Computed values

* the reaction CuI* + Si(CH3)3* → Cu* + SiI(CH3)3* on Cu(111): harmonic transition-state theory on rev-vdW-DF2 (remark: this method missed its lab check on barriers; close to its periodic image, so may depend on the cell's size; the saddle is only one stage's, and another may be higher; DFT didn't follow the whole path) log10 k_fwd (s⁻¹ per site, unit coverages) at 200 °C -2.0, log10 k_fwd (s⁻¹ per site, unit coverages) at 300 °C 0.5, log10 k_fwd (s⁻¹ per site, unit coverages) at 400 °C 2.3, log10 of the reverse rate constant in s⁻¹ at 300 °C, per site at unit coverages 6.6
* reaction Mo((CH3)3CN)(NH)* → Mo((CH3)3CN)* + NH* on Mo/N-terminated β-Mo2N(001): harmonic transition-state theory on RPBE//rev-vdW-DF2 (remark: the program warned about an electronic state) log10 of the forward rate constant in s⁻¹ at 200 °C -4.4, log10 of the forward rate constant in s⁻¹ at 300 °C -1.3, log10 of the forward rate constant in s⁻¹ at 400 °C 0.8, log10 of the reverse rate constant in s⁻¹ at 300 °C, per site at unit coverages 7.4